DFT results

crystal & space group & system & functional & avg. O–Hf separation (3 Hf neighbours, O of the defect more distant from its closest Hf) [Å] & mean O–Hf distance over 2 neighbors of the defect O with the shorter nearest-Hf distance [Å] \\
\hline
HfO2 & Pca21 & interstitial O next to interstitial O, charge -4, at a 3-fold site of O, C1 symmetry & HSE06 at r2SCAN's lattice & 2.059 & 2.044 \\